amorphous InGaZnO₄ with a surface OH density of 6.9 nm⁻², band of the bend of OH bonded to Ga and In (mixed with the scissor of SiH2 bonded to two O; the 2nd highest in wavenumber of 5 such; one mode per cell) at the reacting site after the step O-SiH2(NEt2)* + H2O → O-SiH2(OH)* + HNEt2 (earlier: SiH2(NEt2)2 binds at O-H and loses NEt2 as HNEt2), cell area 1.2 nm² | r2SCAN+rVV10 (remark: one small patch, and a learned potential made the glass; the product may have lower forms) | share of the named motion in the band: 63 %
fifth intermediate in the aqueous oxidation of the Si-Si bond of SiF3-SiF3 (a cluster model of silicon) by H2O2, 3 further explicit waters, etchant at 1 mol/L, multistep oxidation; at this point: adduct | ωB97M-V/SMD//B3LYP-D4 | Si-Si Wiberg bond order (bond to the leaving group): 0.77 | intrinsic atomic orbital charge on the central Si: 1.60 e | intrinsic atomic orbital charge on the leaving Si: 1.49 e